Calculated properties

- antifluorite K2O, neutral interstitial copper atom, 48-atom supercell: DFT-r2SCAN net spin moment of the cell 1 μB, largest spin moment on one atom 0.136 μB
- ordered Hf0.25Ti0.75O2 (P2), neutral titanium vacancy (site 1 of 3), 24-atom supercell: SCAN net spin moment of the cell 4 μB, largest spin moment on one atom 0.679 μB
- ordered ZnSn0.5Ge0.5O3 (R3), neutral tin vacancy, 40-atom supercell: WC net spin moment of the cell 4 μB, largest spin moment on one atom 0.408 μB
- ordered Hf0.2Zr0.8O2 (I4/m), neutral oxygen vacancy (next to 4 Zr), 45-atom supercell: optB88-vdW net spin moment of the cell 1.935 μB, largest spin moment on one atom 0.169 μB
- ordered Ge0.5Si2.5N4 (R-3m), neutral silicon vacancy (4-fold site), 28-atom supercell: DFT-PBE net spin moment of the cell 0.088 μB, largest spin moment on one atom 0.034 μB
- nitratine (NNaO3) (R-3c), zinc-on-sodium substitution, 1 in every 8 substituted: DFT-r2SCAN net spin moment of the cell 0.999 μB, largest spin moment on one atom 0.084 μB
- K2BrCl (P4/mmm), neutral Li interstitial, 32-atom cell: DFT-HSE06 (remark: doubtful) net spin moment of the cell 0.997 μB
- HgNa4P2 (R-3m), germanium-on-phosphorus substitution, 1 in every 8 substituted: AM05 (remark: doubtful: the moment doesn't fit the electron count, so bands are partly filled on this k-mesh) net spin moment of the cell 0.778 μB, largest spin moment on one atom 0.344 μB
- α-CoO4S, nitrogen-on-oxygen substitution (1-fold site), 1 in every 24 substituted: DFT-r2SCAN net spin moment of the cell 19 μB, largest spin moment on one atom 2.675 μB
- SnSi4C5 (P3m1), neutral Si vacancy (site 3 of 4), 30-atom cell: DFT-PBE (remark: doubtful: the moment doesn't fit the electron count, so bands are partly filled on this k-mesh) net spin moment of the cell 1.5 μB, largest spin moment on one atom 0.191 μB
- orthorhombic S2Si, aluminum-on-silicon substitution, 1 in every 16 substituted: PBE+D3(BJ) (remark: doubtful) net spin moment of the cell 0.175 μB, largest spin moment on one atom 0.015 μB
- graphite (C) (P63/mmc), neutral H interstitial, 36-atom cell: SCC-DFTB+LJ (tight binding) (remark: doubtful: the moment doesn't fit the electron count, so bands are partly filled on this k-mesh) net spin moment of the cell 0.512 μB, largest spin moment on one atom 0.077 μB
- Ag2O24P6TeTi3 (R3), neutral native titanium interstitial, 36-atom supercell: DFT-r2SCAN net spin moment of the cell 4 μB, largest spin moment on one atom 0.944 μB
- bixbyite O3Sc2, neutral native scandium interstitial, 40-atom supercell: RPBE (remark: doubtful) net spin moment of the cell 1 μB
- InN, carbon-on-nitrogen substitution, 25% C doping: AM05 (remark: doubtful) net spin moment of the cell 0.091 μB, largest spin moment on one atom 0.042 μB
- Sn3GeO8 (Pmmm), Bi substituting for Sn (site 3 of 3), 1 in 6: B3LYP (remark: doubtful) net spin moment of the cell 0.250 μB, largest spin moment on one atom 0.049 μB